[r2SCAN-D4//ωB97X-D3(BJ)] the gas-phase dissociation ZnEt2(SMe2) → ZnEt2 + Me2S (remark: not checked against measurements): energy required to break the bond at T = 0 K = 0.32 eV
[B2GP-PLYP-D3(BJ)//ωB97X-D3(BJ)] the gas-phase dissociation Hf(tBu)Cl3 → HfCl3 + tBu (remark: not checked against measurements): energy required to break the bond at T = 0 K = 3.07 eV
[PBE0-D3(BJ)//ωB97X-D3(BJ)] gas-phase dissociation MoMeCl5 → MoMeCl4 + Cl (remark: not checked against measurements): energy required to break the bond at T = 0 K = 1.29 eV
[B2GP-PLYP-D3(BJ)//ωB97X-D3(BJ)] gas-phase dissociation GaMe(PH3) → GaMe + PH3 (remark: not checked against measurements): energy required to break the bond at T = 0 K = 0.15 eV
[B2GP-PLYP-D3(BJ)//ωB97X-D3(BJ)] reaction ZnClBr(g) → ZnBr(g) + Cl(g) (remark: not checked against measurements): energy required to break the bond at T = 0 K = 4.28 eV
[ωB97M-V//ωB97X-D3(BJ)] gas-phase dissociation ZnMeBr → ZnMe + Br (remark: not checked against measurements): energy required to break the bond at T = 0 K = 4.07 eV
[ωB97M-V//ωB97X-D3(BJ)] gas-phase dissociation WF6(NMe3) → WF5(NMe3) + F (remark: not checked against measurements): energy required to break the bond at T = 0 K = 3.66 eV
[ωB97M-V//ωB97X-D3(BJ)] reaction Ga(NCO)3(g) → Ga(NCO)2(g) + NCO(g) (remark: not checked against measurements): energy required to break the bond at T = 0 K = 4.19 eV